| formula | system | functional | remark | log₁₀ of the equilibrium fractional surface coverage of the undissociated molecule at 250 °C, reactions excluded |
|---|---|---|---|---|
| amorphous Si3N4 with 4.3×10¹⁴ cm⁻² NH2 and 4.3×10¹⁴ cm⁻² NH | trichloro(cyclopentadienyl)hafnium adsorbed, 1.16 nm² slab cell, gas phase at 10 Pa | transition-state theory on optB88-vdW//r²SCAN+rVV10 | not checked against measurements; one patch of a glass that a learned potential made; the slab has a lower form | -2.6 |
| amorphous SiO2 with 4.1 OH per nm² | bis(ethylcyclopentadienyl)ruthenium adsorbed on a full inhibitor layer of bis(dimethylamino)dimethylsilane (bound by SiMe2(NMe2)2 + H* → SiC4H12N* + C2H7N; 2.1 per nm²), 1.45 nm² cell, gas at 10 Pa | transition-state theory on rev-vdW-DF2//r²SCAN+rVV10 | not checked against measurements; one patch of a glass that a learned potential made; the slab has a lower form; with estimated vibrations | -8.0 |
| bare Ru(0001) | Hf(NO3)4 adsorbed on a full inhibitor layer of acetylacetone (enol) (bound by Hacac → C5H7O2* + ½ H2; 2.5 per nm²), 1.57 nm² cell, gas at 10 Pa | transition-state theory on rev-vdW-DF2//r²SCAN+rVV10 | not checked against measurements; it binds more strongly between the inhibitors; the adsorbed precursor is ionized, so this holds only at about one per cell; with estimated vibrations | -6.1 |
| bare W(110) surface | tetrakis(dimethylamido)hafnium adsorbed on a full inhibitor layer of 1,2-ethanedithiol (bound by ethanedithiol → C2H4* + 2 S* + H2; 2.0 per nm²), less one molecule per cell,, 1.48 nm² slab cell, gas phase at 10 Pa | transition-state theory on r²SCAN+rVV10 | not checked against measurements; with estimated vibrations | -5.1 |